Calculated properties

HSE06 ΔSCF on r2SCAN geometries predicts that the nearest metal to an H on metal at interstitial H (charge -1) in non-crystalline InGaZnO4 (remark: not checked against measurements; a learned potential made the glass; some sites aren't minima in HSE06; some sites include a lasting rearrangement of the glass; most sites probably have a lower form) has an intersite spread in the chemical shift of the Ga 2p photoelectron binding energy (1σ, restricted to the 18 sites where that atom is Ga) of 0.26 eV.
r2SCAN ΔSCF predicts that the metal atom (of those within 4 Å) whose 1s level changes most at an O vacancy (charge +2) in indium gallium oxide (amorphous, 1 In per 5 Ga) (remark: not checked against measurements; a learned potential made the glass; some sites include a lasting rearrangement of the glass) has an intersite spread in the chemical shift of the Ga 2p photoelectron binding energy (1σ, restricted to the 32 sites where that atom is Ga) of 0.46 eV.